Simulation summary

Task: estimate the hybrid DFT (HSE06) result for PbGaF7 (space group P2_1/c).
Answer: theoretical lowest direct bandgap 3.64 eV

Q: What does hybrid DFT (HSE06) give for YCuOBr2 (space group P4/nmm)?
A: The theoretical lowest direct bandgap is 3.23 eV and the theoretical E_g^SOC is 3.15 eV.